DFT results

formula & space group & functional & ⟨ε$_{2}$^inter⟩ (800–2500 nm) \\
\hline
SnRh$_{6}$Tc & #123 & r2SCAN meta-GGA & 77 \\
Pt8Si2B & C2/m & r2SCAN meta-GGA & 38 \\
HfNiIrGa & I-4m2 & r2SCAN meta-GGA & 31 \\
Sn$_{3}$AgMg$_{4}$Ba$_{2}$ & #115 & r2SCAN meta-GGA & 17 \\
GaZnZr$_{6}$ & #123 & r2SCAN meta-GGA & 51 \\
Pd$_{6}$Sr$_{2}$SiP & #166 & r2SCAN meta-GGA & 26 \\
Cu$_{2}$La$_{2}$GeSi & #187 & r2SCAN meta-GGA & 24 \\
CoTeS & #156 & r2SCAN+rVV10 & 24 \\
AuPd$_{2}$Mg & #123 & r2SCAN meta-GGA & 16 \\
AuRhZr & #107 & r2SCAN meta-GGA & 27 \\
SnAl$_{2}$Ru$_{3}$ & #123 & r2SCAN meta-GGA & 4.8 \\
CuPt$_{4}$Ba$_{2}$Sb$_{3}$ & #115 & r2SCAN meta-GGA & 19 \\
Ga$_{5}$WTi$_{6}$ & #12 & r2SCAN meta-GGA & 37 \\
GaZn$_{3}$Ba$_{2}$Ge$_{4}$ & #115 & r2SCAN meta-GGA & 17 \\
AlPtCa$_{2}$O$_{6}$ & #14 & r2SCAN meta-GGA & 1.4 \\
MnAu6Al & I4/mmm & r2SCAN meta-GGA & 32 \\